First-principles data

We ran r2SCAN+rVV10 on the removal of one surface atom as ZrF4(g) on initially bare ZrN(100), after replacing 2.4 N per nm² by 3 F each (0.84 nm² cell) (remark: not checked against measurements; an upper bound) and found that its lowest removal energy found among the sites, with any ligands supplied by the surface is 5.56 eV.

We ran HSE06//r2SCAN+rVV10 on the removal of one surface atom as CBr4(g) on 4H-SiC(000-1) surface with every top-layer C capped by one H, after 12.2 H per nm² are exchanged for Br (surface area of 0.98 nm² per cell) (remark: not checked against measurements; a rebuilt layer, which a real surface needn't reach; an upper bound; on the hexagonally stacked one of this polytype's two terraces) and found that its lowest removal energy found among the sites, with any ligands supplied by the surface is 3.28 eV.

When the removal of one surface atom as GeCl4(g) on Ge(100)-(2×1) slab with one H per dimer atom, after 4.7 HCl molecules per nm² are adsorbed (surface area of 1.28 nm² per cell) is calculated with rev-vdW-DF2//r2SCAN+rVV10 (remark: not checked against measurements; a rebuilt layer, which a real surface needn't reach; an upper bound), the lowest removal energy found among the sites, with any ligands supplied by the surface is 2.60 eV.

When the removal of one surface atom as LaCl3(g) on initially bare hexagonal La2O3(0001), after adsorbing 7.5 HCl per nm² (1.20 nm² cell) is calculated with rev-vdW-DF2//r2SCAN+rVV10 (remark: not checked against measurements; a rebuilt layer, which a real surface needn't reach; an upper bound), the lowest removal energy found among the sites, with any ligands supplied by the surface is 6.49 eV.

When the removal of one surface atom as TiCl4(g) on tetragonal SrTiO3(001) with TiO2 termination, initially bare, after exchange of 2.5 O/nm², each for 2 Cl (surface area of 1.21 nm² per cell) is calculated with HSE06//r2SCAN+rVV10 (remark: not checked against measurements; an upper bound), the lowest removal energy found among the sites, with any ligands supplied by the surface is 4.07 eV.

We ran rev-vdW-DF2//r2SCAN+rVV10 on the removal of one surface atom as SiI4(g) on I-adsorbed Si(111) (θ = 10.4 I/nm², clean starting surface: 2×2 with adatoms and rest atoms) (surface area of 1.53 nm² per cell) (remark: not checked against measurements; a rebuilt layer, which a real surface needn't reach; an upper bound) and found that its lowest removal energy found among the sites, with any ligands supplied by the surface is 0.94 eV.

We ran RPBE//r2SCAN+rVV10 on the removal of one surface atom as RhF3(g) on clean Rh(111) surface after uptake of 8.0 F atoms/nm² (surface area of 0.75 nm² per cell) (remark: not checked against measurements; an upper bound; r2SCAN+rVV10's magnetism here may be an artefact) and found that its lowest removal energy found among the sites, with any ligands supplied by the surface is 2.87 eV.